crystal; case; method; remark; shortest W–F bond length [Å]; largest bonded W–F distance [Å]; z − z(top heavy atom of the adsorbate-free surface) [Å]
adsorbate-free W(110); W atom (bonded to 6 F) of intact adsorbed WF6, coverage 0.88 per nm²; r2SCAN+rVV10; at best metastable, as a reacted form is lower; 1.84; 2.05; 2.7